Computed values

Mg5Pd6Pt in Immm, no. 71 | r2SCAN meta-GGA | Im ε_inter at ħω = 3 eV 8.7 | Im ε_inter at ħω = 5 eV 4.9